Calculated properties

c-Si(311) (hydrogen-terminated film, 9.8 Å thick) was studied in HSE06 hybrid DFT, where its calculated minimum direct energy gap equals 2.127 eV and its surface energy referenced to the bulk and molecular H2 equals 0.345 J/m^2. When bulk Si (Fd-3m) is measured, the smallest direct gap is 3.4 eV (300 K).